Computed values

r²SCAN+rVV10 run on BaSrAs2 (P-62m) finished: electric field gradient Vzz at Ba = -4.64 ×10²¹ V/m², EFG asymmetry parameter η at the Ba site = 0.15, size of the Ba NMR quadrupolar coupling CQ = 26.5 MHz, highest-frequency Ba NQR line = 13.3 MHz, electric field gradient Vzz at Sr = -1.97 ×10²¹ V/m², EFG asymmetry parameter η at the Sr site = 0.48
r²SCAN+rVV10 run on barium titanium selenide (Cc) finished: electron density-of-states effective mass = 0.83 m_0, Nc at 300 K = 1.9e+19 cm^-3, energy separation between the two lowest conduction bands = 0.84 eV, effective mass (holes) = 0.68 m_0, DOS effective mass m*_DOS (holes) = 0.83 m_0, valence band effective density of states Nv at 300 K = 1.9e+19 cm^-3